Simulation summary

* SnCdTe₂ in R3̄m: r²SCAN (remark: doubtful: it includes the strain energy of another functional's geometry) enthalpy of formation -0.32 eV atom⁻¹
* VTiNbO₆ in Cm: r²SCAN (remark: doubtful: it includes the strain energy of another functional's geometry) enthalpy of formation -2.96 eV atom⁻¹
* Sn₃ZnO₄ in Cmmm: LAK (remark: doubtful: it includes the strain energy of another functional's geometry) enthalpy of formation -0.89 eV atom⁻¹
* Al2B2SbP3 in Fmm2: PET-OMat-S (machine-learned potential) enthalpy of formation -0.08 eV atom⁻¹
* WTi₂VO₈ in Cmm2: GGA-PBEsol enthalpy of formation -2.69 eV atom⁻¹
* SrPbZr2O6 in I4mm: MACE-MPA-0 (machine-learned potential) enthalpy of formation -2.97 eV atom⁻¹
* Sn4GeSe10 in P-3m1: PBE+D3(BJ) enthalpy of formation -0.32 eV atom⁻¹
* In2BP3 in P3m1: GGA-PBE (remark: doubtful: it includes the strain energy of another functional's geometry) enthalpy of formation 0.09 eV atom⁻¹